1. monoclinic hafnium dioxide in P2₁/c, C_O–Si_Hf center, ground-state structure at each charge state q: HSE06 hybrid DFT (remark: the supercell may bias an open shell's anisotropy; not checked against measurements) formation energy change ΔE_form at the VBM for defect charge +3 and a -1.5% hydrostatic change in cell volume 0 meV, formation energy change ΔE_form at the VBM for defect charge +3 and a +1.5% hydrostatic change in cell volume -50 meV, formation energy at -2% (001) biaxial strain relative to the unstrained crystal, charge state +3, Fermi level at the valence band maximum -46 meV, formation energy at +2% (001) biaxial strain relative to the unstrained crystal, charge state +3, Fermi level at the valence band maximum -207 meV, ΔE^f (q = +3, EF = Ev, σ ∥ [100], ε = -1%) 17 meV, ΔE^f (q = +3, EF = Ev, σ ∥ [100], ε = +1%) -30 meV